First-principles data

KCdAs in P6_3/mmc by r2SCAN meta-GGA → average volume per atom 29.7 A^3/atom
Na3SbTe3 in P2_13 by r2SCANh → average volume per atom 32.0 A^3/atom
Ag4Cu4Al8Te15Se in P1 by HSEsol → average volume per atom 27.9 A^3/atom
HeV12Mo24C24 in R-3, no spin by r2SCAN meta-GGA → average volume per atom 10.9 A^3/atom
V3PdCu in I4mm by r2SCAN meta-GGA → average volume per atom 13.4 A^3/atom
KClF4 in I4/mcm by r2SCAN+rVV10 → average volume per atom 16.1 A^3/atom
Cu2ZnSiSeS3 in P1 by r2SCAN meta-GGA → average volume per atom 18.7 A^3/atom
Zr6Ta6N in Fd-3m, no spin by r2SCAN meta-GGA → average volume per atom 19.3 A^3/atom